Computed values

A freestanding (10-10) thin film (t = 1.68 nm) of hexagonal Pd2Si in P-62m, No. 189 (slab of 21 atomic planes cleaved to leave Pd 0.34 Å above the underlying Si plane on each face, conduction along [1-210] at 300 K) was studied in r²SCAN (remark: not checked against measurements), where its ballistic conductance per width equals 5.86 G₀/nm, its ballistic conductance per cross-sectional area equals 0.270 ×10¹⁵ S/m², its ratio to the bulk's ballistic conductance per area equals 0.755 and its ratio to the bulk's conductivity (at the same constant relaxation time) equals 0.542.

Within HSE06 on r²SCAN geometries, a Zn atom (neighbours O at 1.94, 1.95, 1.98 and 2.35 Å; nearest metal Ga at 2.87 Å; 1.92 Å from the defect) at an O vacancy with one H 3.1 Å away (charge 0; as H on metal; the missing O was bonded to 1 In, 1 Ga and 2 Zn; the metals nearest to the vacant site are Zn at 1.9 Å, In at 2.2 Å, In at 2.4 Å, Ga at 2.7 Å and Ga at 3.4 Å) in a-In–Ga–Zn–O with cation ratio In:Ga:Zn = 4:2:3 (remark: a learned potential made the glass; it may ionize in a larger cell; this form is never the stable one in HSE06) is found to have a net s spin on the atom (in its PAW sphere) of 0.018 electrons, a net p spin on the atom (in its PAW sphere) of 0.014 electrons and a net d spin on the atom (in its PAW sphere) of 0.005 electrons.